DFT results

- MgZn2O3 in P3m1, P3m1 order with 17% unlike pairs: rigid-ion Morse (force field) energy relative to the P63mc ordering 0.165 meV per atom